compound; space group; system; method; result; measured
Al2Ge4O10(O2); P-1; temperature: 300, grain: 20, mass of: Al, mass: 69.7; Boltzmann equation in r²SCAN+rVV10, with Al's mass set to 69.7; "wave-like tunneling fraction of the lattice thermal conductivity at room temperature from the Boltzmann transport equation in r2SCAN with the mass of one element altered 2.17 %; relative weight of four-phonon processes in the scattering of heat-conducting phonons at room temperature after changing the mass of one atomic species (r2SCAN Boltzmann transport) 7.9 %; Λ_50 at room temperature (phonon BTE, r2SCAN, mass of one element changed) 51.0 nm; κ_L along a at room temperature (BTE, r2SCAN, one element's mass modified) 17.84 W/(m·K); b-axis lattice thermal conductivity at room temperature (BTE, r2SCAN) with the atomic mass of one element changed 18.21 W/(m·K); κ_ph ∥ c (300 K, phonon BTE, DFT-r2SCAN, modified mass for one element) 4.08 W/(m·K)"; -
orthorhombic Mo2Sc5C7; Immm; -; r²SCAN; magnetic moment 0.00 Bohr magnetons per atom; -
rhombohedral Sn3PO4F3; R3; -; MPB, on r²SCAN with the gap of HSE06; minimum waveguide pitch (two guides, λ = 450 nm) 1010 nm; -
kyanite (Al2SiO5); P-1; -; HSE06; computed lowest direct bandgap 7.89 eV; band gap = 9.4 eV (kyanite, 300 K, normal-incidence specular reflectance)
tetragonal GaHg2CuS4; I-4; -; r²SCANh; average volume per atom 21.9 Å^3/atom; -
orthorhombic AlMgSi; Pnma; (001) surface plane; r²SCAN; work function Φ 3.77 eV; -
trigonal Ni2MgF6; P-31m; (10-11) surface plane; r²SCAN+U; ionization potential 8.15 eV; -
layered Ti3Li2O7; -; -; Boltzmann equation in r²SCAN; "relative coherence contribution to the lattice thermal conductivity at room temperature (BTE, r2SCAN) 16.87 %; max-to-min anisotropy ratio of the phonon thermal conductivity at room temperature from r²SCAN BTE calculations 3.17; lattice contribution to the thermal conductivity along the least conducting axis at room temperature, calculated by solving the BTE with the r²SCAN functional 2.16 W/(m·K); average phonon linewidth-to-frequency ratio at room temperature from the Boltzmann transport equation with r2SCAN 3.31 %; average κ_L (r2SCAN, 300 K) 4.72 W/(m·K)"; -